Compound & Symmetry & Functional & Remark & ΔE$_{mix}$ vs. P$\bar{3}$m1 Rb$_{2}$LiAlH$_{6}$ and P$\bar{3}$m1 Cs$_{2}$LiAlH$_{6}$ [meV per atom] \\
\hline
Al1 Cs1 H6 Li1 Rb1 & P3m1 & LDA & doubtful: it includes the strain energy of another functional's geometry & 3.777 \\